First-principles data

With r2SCAN meta-GGA, we obtain for Nb2CrW2 (C2/m) a Cr–neighbour distance averaged over the 8 closest atoms of 2.720 Å and a Nb–neighbour distance averaged over the 8 closest atoms of 2.766 Å.